Simulation summary

With rev-vdW-DF2//r2SCAN+rVV10, we obtain for the reaction SiH2(g) + CH3* → CH2(SiH3)* (insertion in a surface bond) at a surface Si atom on 4H-SiC(11$\bar{2}$0) with all other surface sites terminated by H (H on an adjacent C atom, 1.07 nm² surface cell) (remark: not checked against measurements) a ΔE‡ relative to the adsorbed reactants of 0.67 eV, a barrier height measured from the separated reactants of 0.24 eV and an activation barrier for the reverse reaction of 2.75 eV. Calculations on Fe migration by the vacancy mechanism in Ni3Si (Pm-3m) (on Ni's site, paired with a vacancy of Ni, rich limits set by the pure elements or spontaneous vacancies, ignoring other compounds) with PBEsol on r2SCAN geometries (remark: the same calculation in r2SCAN missed its lab check; an upper bound; diffusion in real samples may be far faster) yield a Ni-rich activation energy for diffusion via equilibrium vacancies of 2.79 eV and a Si-rich activation energy for diffusion via equilibrium vacancies of 2.09 eV. With DFT (PBEsol), we obtain for Cr at the coincidence interface of Mo(110) with bcc Ta(110) (one solute atom per 0.63 nm², matched at 9:8 surface cells, rotated by 19.5°, Ta strained by 1.1% and 1.1%) (remark: not checked against measurements; an idealized interface, with no sites tried inside the Ta; an atom of the conductor has entered the other material) a ΔE$_{seg}$ for the most stable segregation site, bulk Mo substitutional reference (negative = attractive) of -0.26 eV. Calculations on a vanadium atom occupying a Ga lattice site in beta-gallia (C2/m) (charge +1, spin 1/2, on the Ga site with 6 O at a mean 2.00 Å, about Cs symmetry, nucleus: Ga with 4 O at 1.82 to 1.89 Å, 3.34 Å from the atom with the most spin, mean of 2 alike) with r2SCAN on HSE06 geometries (remark: the isotropic part lacks core polarization; in a test radical the isotropic part was over 25% off the all-electron value) yield a gallium-69 contact hyperfine constant of 7.57 MHz and an anisotropic part (A∥ − a$_{iso}$)/2 of the ⁶⁹Ga hyperfine interaction of 0.40 MHz. With r2SCAN+rVV10, we obtain for a free-standing ZrO$_{2}$ slab (parent phase: monoclinic P21/c, orientation: (001), cation layers: 6) (2×1 cell, bare, 1 Zn on Zr sites and 1 O vacancy per 54 Å² cell, dopants in the outermost cation layer) (remark: not checked against measurements) an average effective coordination number (ECN) of zinc atoms of 3.4, a ⟨d$_{bond}$⟩ of Zn of 1.948 Å, an average atoms-in-molecules (AIM) charge on zinc of 1.29 e, a minimum distance between Zn and the oxygen vacancy of 2.35 Å and a mean change in the vectors of bonds distant from the dopant sites of 0.02 Å. Calculations on the etch step (*O)3SiCl + HF(g) + HF(g) → (*O)2SiClF + *OH + HF(g) (HF breaking the Si-O back bond, with a second HF as the proton's relay) on α-cristobalite SiO2(101) with 4.9 Cl per nm² (1.63 nm² cell) with rev-vdW-DF2//r2SCAN+rVV10 (remark: r2SCAN+rVV10 missed its lab check on barriers) yield a reaction barrier measured from the adsorbed initial state of 1.02 eV, an energy of the transition state with respect to the infinitely separated reactants of 0.46 eV and an E$_{a}$,rev (from an intermediate) of 0.07 eV. Calculations on vacancy-assisted Os migration in tantalum mononitride (P$\bar{6}$2m) (Ta sublattice, paired with V_Ta, rich limits at the elemental references or the onset of spontaneous vacancy formation, other compounds not considered) with RPBE on r2SCAN geometries (remark: the same calculation in r2SCAN missed its lab check; may not be converged with the cell's size; diffusion in real samples may be far faster) yield a Ta-rich activation energy for diffusion via equilibrium vacancies of 5.19 eV and a N-rich activation energy for diffusion via equilibrium vacancies of 3.22 eV. With LAK on r2SCAN+rVV10 geometries, we obtain for γ-InSe:Cd (R3m) with 3.12% of In replaced by Cd (5.3 × 10^20 cm^-3) (bulk layered crystal, periodic neutral dopants, site beside 3 Se and 1 In (lower half of its layer, along z), undoped r2SCAN+rVV10 lattice, site symmetry 3m, no SOC) (remark: the same calculation in HSE06 missed its lab check; another form is close in energy, and other methods may prefer it) a calculated change in E$_{g}$ with doping (host-like valence edge to host-like conduction edge) of -0.024 eV. With r2SCAN on HSE06 geometries, we obtain for B$_{\mathrm{C}}$-Mg$_{\mathrm{C}}$ in carbon (Fd$\bar{3}$m) (charge 0, spin 1/2, about Cs symmetry, nucleus: C with 4 C at 1.48 to 1.55 Å, 1.48 Å from the atom with the most spin) an atomic spin population (Voronoi partitioning) of -0.002 electrons. Calculations on Li$_{\mathrm{Ga}}$-F$_{\mathrm{i}}$ in gallium(III) nitride (charge -2, spin 1/2, about Cs symmetry, nucleus: N with 4 Ga at 1.93 to 1.97 Å, 2.76 Å from the atom with the most spin) with HSE06 hybrid DFT yield a ¹⁴N isotropic hyperfine coupling constant of 13.2 MHz, a ¹⁴N anisotropic hyperfine constant b (A∥ = a + 2b) of 3.61 MHz, a ¹⁴N NQCC of 0.21 MHz, an electric field gradient asymmetry parameter of 0.60, an atomic spin population (Voronoi partitioning) of 0.065 electrons and a local s-channel spin population (PAW-sphere projection) of 0.005 electrons. Calculations on a freestanding (001)-oriented Hf$_{0.5}$Zr$_{0.5}$O$_{2}$ thin film 6 cation layers thick, cut from the ferroelectric orthorhombic Pca2_1 phase (polar c axis, alternate Hf and Zr layers, 1 × 2 in-plane cell, OH⁻/H⁺ passivation (2 of each, OH⁻ on the positive face, H⁺ on the negative face), 1 Ba-for-Hf substitution and 1 O vacancy per 53 Å² cell, dopants in the outermost cation plane at the positive face) with PBEsol on r2SCAN+rVV10 geometries (remark: the same calculation in r2SCAN+rVV10 missed its lab check; includes a lasting rearrangement of the host; includes a rearrangement of a face with the dopants in the middle) yield a ΔE(Ba, middle → segregated site), negative if favorable of -2.049 eV per Ba. With r2SCAN+rVV10, we obtain for the etch step (*Si)3SiH + Br(g) → (*Si)3Si• + HBr(g) (Br• taking H) on Si(111), with one H on each top Si atom (1.15 nm² cell) a Δμ per cell along the outward normal (final minus initial surface, any gaseous product removed) of -0.01 e Å. With r2SCAN with half a core hole, we obtain for an O atom (neighbours In at 2.09 Å (which has 6 O), In at 2.10 Å (6 O), In at 2.23 Å (6 O)) in non-crystalline In–Ga–Zn oxide with [In]:[Ga]:[Zn] = 5:1:6 (defect-free, melt-quenched sample 6, broadened by 1 eV, energy scale aligned to the experimental peak of ZnO) (remark: not checked against measurements; a learned potential made the glass) a X-ray absorption cross-section σ at O K-edge peak 1 of 4 of 1.09 Mb, an oxygen K-edge photoabsorption cross section at peak 2 of 4 of 0.75 Mb, an O K-edge XANES intensity at the top of peak 3 of 4 (as a cross section) of 1.01 Mb and an O K-edge absorption cross section at the 4th of 4 peaks of 0.46 Mb. With r2SCAN on a learned potential's geometries, we obtain for an added oxygen atom in amorphous Hf$_{41}$Si$_{11}$N$_{48}$ (mean across supercells) (remark: a learned potential made the glass; too high, as those sites weren't relaxed in DFT) a median ΔE$_{site}$ of the other sites above the global-minimum site of 3.14 eV. Calculations on the elementary step Rh(acac)(CO)$_{2}$* → Rh(CH$_{3}$C(O)CHC(CH$_{2}$)O)(CO)$_{2}$* + H* on Al-precovered Rh(111) (11.4 Al/nm²) (1.57 nm² cell, acac: acetylacetonate) with RPBE//rev-vdW-DF2 (remark: the layer has a lower arrangement that the search missed; the surface itself rearranges; the search may have missed a lower arrangement of the layer; it binds differently on the clean surface; further bonds break past the saddle) yield a ΔE$_{a}$,app (covered − clean), with gas-phase reference states of -0.75 eV. Calculations on Janus monolayer Ge$_{2}$SSe of SnS type with Ge–S in the top sublayer and Ge–Se in the bottom sublayer (optimized after seeding polar displacements) with r2SCAN+rVV10 (remark: not checked against measurements; another form is lower than the polar one) yield a valence band edge with respect to the vacuum above, at 0.76 of the distance from Γ to X of -5.226 eV and a conduction band minimum at 0.80 of the way along Γ–Y relative to the top vacuum level of -3.396 eV. Calculations on dissolved Si in ZrC (Fm-3m) (rich limits set by the pure elements or spontaneous vacancies, ignoring other compounds) with RPBE on r2SCAN geometries (remark: the same calculation in r2SCAN missed its lab check) yield an activation energy for C-vacancy-mediated diffusion at equilibrium under Zr-rich conditions, referenced to the most stable site of 2.35 eV and an activation energy for C-vacancy-mediated diffusion at equilibrium under C-rich conditions, referenced to the most stable site of 3.23 eV. With rev-vdW-DF2, we obtain for the reaction SiHCl3* → SiHCl2* + Cl* on Si-terminated TaSi2(10-12) precovered with 7.9 Br per nm² (1.53 nm² cell) (remark: this method missed its lab check on clean surfaces' barriers; the layer has a lower arrangement that the search missed; the surface itself rearranges; the layer rearranges into a higher form than its reference, and a lower one may exist; may include a further rebuilding of the surface; only an estimate, as no saddle converged) an apparent activation barrier, referenced to the gas-phase reactant of 2.13 eV. With optB88-vdW//rev-vdW-DF2, we obtain for Pt(CO)_ads on platinum (111) (remark: the same calculation in rev-vdW-DF2 missed its lab check) a formation energy referenced to solid Pt and gas-phase CH$_{4}$, H$_{2}$O and H$_{2}$ of 1.59 eV. With PBE0-D3(BJ)//ωB97X-D3(BJ), we obtain for the gas-phase dissociative ionization e⁻ + Te(NEtMe)2 → Te(NEtMe)⁺ + NEtMe + 2 e⁻ (remark: not checked against measurements; a ground state's spin is unsure) a thermochemical reaction threshold ΔE(0 K) of 8.99 eV. Calculations on an added Zn atom in Ti (P63/mmc) (having taken the site of one Ti, which it pushed off) with r2SCAN meta-GGA yield a local magnetic moment on Zn of 0 Bohr magnetons, a trace of the relaxation volume tensor of 15.1 Å3 and a nearest Zn–Ti separation of 2.35 Å. Calculations on CH$_{2}$CO on the mixed aluminum/ruthenium-terminated RuAl (110) surface with optB88-vdW//rev-vdW-DF2 (remark: the same calculation in rev-vdW-DF2 missed its lab check on binding energies; some starts fell apart, so it may be short-lived) yield a ΔG of adsorption at 200 °C and a pressure of 10 Pa, harmonic adsorbate model of -0.71 eV, a ΔG of adsorption at 300 °C and a pressure of 10 Pa, harmonic adsorbate model of -0.44 eV and a ΔG of adsorption at 400 °C and a pressure of 10 Pa, harmonic adsorbate model of -0.17 eV. With HSE06 hybrid DFT, we obtain for an In vacancy in the interfacial region of pseudomorphic In$_{0.5}$Ga$_{0.5}$As on InP(001) (InP side of interface 1, d = 0.8 Å, NN = 2 As + 2 P) (remark: one site in one model; the defect moves or rebonds away from this site; a broken-symmetry spin state; this method missed its lab check) an effective correlation energy U_eff at charge state -1 of -0.38 eV. With DFT (PBEsol), we obtain for a perovskite (CaTiO$_{3}$)_8 cell with Sc occupying 1 and Ta occupying 1 of the Ti positions (zero-stress geometry in P1, lowest-energy atomic arrangement found, axes chosen so that a$_{pc}$ ≤ b$_{pc}$ ≤ c$_{pc}$) (remark: not checked against measurements; functionals disagree on how polar it is; includes local shifts around the defects) a site-averaged Ti polar displacement δ$_{a}$ of 0.024 Å and an average polar displacement of Ti along b of 0.038 Å. With G0W0@ωB97X-D3(BJ)//ωB97X-D3(BJ), we obtain for gaseous NbBr3 (name: niobium tribromide) (remark: not checked against measurements) an electron binding energy of occupied level 7, numbered downward from the highest with degenerate levels taken together of 11.8 eV, an electron binding energy of occupied level 8, numbered downward from the highest with degenerate levels taken together of 12.4 eV, an electron binding energy of occupied level 9, numbered downward from the highest with degenerate levels taken together of 12.6 eV, an electron binding energy of occupied level 10, numbered downward from the highest with degenerate levels taken together of 13.1 eV, an electron binding energy of occupied level 11, numbered downward from the highest with degenerate levels taken together of 23.9 eV and an electron binding energy of occupied level 12, numbered downward from the highest with degenerate levels taken together of 24.4 eV. With r2SCAN meta-GGA, we obtain for an unsupported (101) film with a thickness of 1.12 nm, made of copper dialuminide (I4/mcm) (18 atomic layers thick, terminated on each side by Al 0.34 Å above the next Cu plane before relaxation, ordered top-side H adsorption at 4.3×10¹⁴ atoms/cm², [010] transport at 300 K) (remark: not checked against measurements) a ballistic Landauer conductance per unit width at μ − E$_{F}$ = -0.2 eV of 8.47 G₀/nm, a ballistic Landauer conductance per unit width at μ − E$_{F}$ = -0.1 eV of 8.13 G₀/nm, a ballistic Landauer conductance per unit width at μ − E$_{F}$ = +0.1 eV of 7.30 G₀/nm and a ballistic Landauer conductance per unit width at μ − E$_{F}$ = +0.2 eV of 7.78 G₀/nm. With HSE06 hybrid DFT, we obtain for La$_{\mathrm{Hf}}$-Ta$_{\mathrm{Hf}}$ in o-hafnium dioxide (Pca2$_{1}$) (charge -3, spin 1/2, about C1 symmetry, nucleus: Hf with 7 O at 2.05 to 2.20 Å, 3.44 Å from the atom with the most spin) (remark: the electron may be partly the host's own) an atomic spin population (Voronoi partitioning) of 0.007 electrons, a local s-channel spin population (PAW-sphere projection) of 0.001 electrons and a d-orbital spin population in the atom's PAW sphere of 0.007 electrons. With B3LYP-D4/C-PCM with no outer waters, we obtain for [Pb(C$_{6}$H$_{4}$O$_{7}$)(H$_{2}$O)]²⁻ dissolved in water (distorted seesaw, singlet, ligand bound by 1 alcohol O and 2 carboxyl O; ligand, in any protonation state: citrate) a Pb–O (ligand alcohol) bond distance of 2.212 Å, a d$_{min}$(Pb–O_carboxyl) of 2.349 Å, a largest distance from Pb to a coordinated carboxyl O atom of 2.509 Å and a d(Pb–OH2) of 2.757 Å. With optB88-vdW//rev-vdW-DF2, we obtain for the reaction AlH(CH3)2* → Al(CH3)2* + H* on Al-terminated Al3Ti(110) precovered with 3.6 N(CH3)2 per nm² (1.4 nm² cell) (remark: the same calculation in rev-vdW-DF2 missed its lab check on clean surfaces' barriers; the layer rearranges into a higher form than its reference, and a lower one may exist; any barrier to entering the layer is left out; only an estimate, as no saddle converged) an apparent activation barrier, referenced to the gas-phase reactant of -1.18 eV. Calculations on a neutral Zn atom on In's site in clean InN(0001) surface with indium adatoms in a (2×2) arrangement (A = 1.30 nm² per surface cell) with rev-vdW-DF2//r2SCAN+rVV10 (remark: r2SCAN+rVV10 missed its lab check; its electronic state is in doubt; the polar slab has an unscreened field; the reference's carrier lies at the surface, so it depends on that one's depth) yield a segregation energy from the fifth atomic plane to a 3-fold site in the topmost plane (negative means favourable) of -0.78 eV and an energy change on moving the solute from the fifth to the third atomic layer (negative if favourable) of -0.25 eV. With r2SCAN+rVV10, we obtain for layered hexagonal (held flat) GaN with Zn on 8.33% of the cation sites and Hf on 8.33% of the cation sites (clamped to the wurtzite phase's (0001) plane at +2% biaxial strain, one quasi-random Ga40Zn4Hf4N48 cell) a cell volume divided by the number of cation sites of 22.60 Å3, a c/a ratio of 1.473 and a mean biaxial stress (tension positive) of -7.6 GPa. Calculations on polar Pca2₁ HfO$_{2}$ containing Be on 3.12% of cation sites together with compensating O-site vacancies on 1.56% of O sites (film constrained in plane to the (111) net of the polar phase, biaxially strained by -2%, own lowest-energy orientation, alloy modeled by one Hf$_{31}$BeO$_{63}$ SQS) with HSE06 on r2SCAN+rVV10 geometries (remark: not checked against measurements) yield an offset of the highest occupied level from that of the polar Pca2_1 film, aligned at the anions of 0.00 eV and a CBO with respect to the polar Pca21 film, aligned at the anions of 0.00 eV.